HSE06 hybrid DFT predicts that hexagonal Pt<sub>5</sub>Al (space group P-62m, #189) (lattice fixed to that of Pt<sub>5</sub>In) has a mean density of states in a window of roughly ±0.2 eV centred on E<sub>F</sub> of 0.760 states/eV per atom.
DFT (PBEsol) predicts that cubic ordered Ta<sub>0.5</sub>Nb<sub>0.5</sub>Al<sub>2</sub> (space group F-43m, #216) has a mean density of states in a window of roughly ±0.2 eV centred on E<sub>F</sub> of 0.655 states/eV per atom, a VRH shear modulus G of 92.96 GPa, a Young's modulus E in the Hill approximation of 231.6 GPa, a stiffness matrix element C11 of 294.3 GPa, a stiffness matrix element C12 of 80.73 GPa and a stiffness matrix element C44 of 84.74 GPa.
DFT-LDA gives tetragonal V<sub>2</sub>Ni<sub>3</sub> (space group I4/mmm, #139) a mean density of states in a window of roughly ±0.2 eV centred on E<sub>F</sub> of 0.968 states/eV per atom.
HSE06 hybrid DFT gives ZrCoGe (space group P4/nmm) a mean density of states in a window of roughly ±0.2 eV centred on E<sub>F</sub> of 0.581 states/eV per atom, a VRH shear modulus G of 96.22 GPa, a Young's modulus E in the Hill approximation of 242.5 GPa, a stiffness matrix element C11 of 252.8 GPa, a stiffness matrix element C12 of 146.2 GPa and a stiffness matrix element C13 of 100.3 GPa.
DFT (PBEsol) gives rhombohedral ordered LaTe<sub>0.5</sub>S<sub>0.5</sub> (space group R-3m, #166) a mean density of states in a window of roughly ±0.2 eV centred on E<sub>F</sub> of 0.398 states/eV per atom, an average Fermi velocity of 3.755 10⁵ m/s, a VRH shear modulus G of 35.11 GPa, a Young's modulus E in the Hill approximation of 90.72 GPa, a stiffness matrix element C11 of 116.6 GPa and a stiffness matrix element C12 of 41.50 GPa.
HSE12s predicts that hexagonal AgCu<sub>2</sub>Sn<sub>2</sub> (space group P-6m2, #187) has a mean density of states in a window of roughly ±0.2 eV centred on E<sub>F</sub> of 0.290 states/eV per atom.
HSE06 hybrid DFT gives tetragonal LaScIr (space group P4/nmm, #129) a mean density of states in a window of roughly ±0.2 eV centred on E<sub>F</sub> of 0.936 states/eV per atom.
HSE06 hybrid DFT gives NbWSnP (space group Imm2) a mean density of states in a window of roughly ±0.2 eV centred on E<sub>F</sub> of 0.211 states/eV per atom and an average Fermi velocity of 5.656 10⁵ m/s.